{"compound": "GaN", "system": "F-Mn pair (F_N–Mn_Ga), charge -1, spin 5/2, about C1 symmetry, nucleus: Ga with 4 N at 1.91 to 1.97 Å, 3.15 Å from the atom with the most spin", "method": "DFT-HSE06", "CQ(⁶⁹Ga) [MHz]": -10.5, "η": 0.70, "Voronoi spin population of the atom [electrons]": 0.010, "integrated s spin density inside the atomic PAW sphere [electrons]": 0.002, "integrated p spin density inside the atomic PAW sphere [electrons]": 0.003, "Nd↑ − Nd↓ in the atom's PAW sphere [electrons]": 0.003}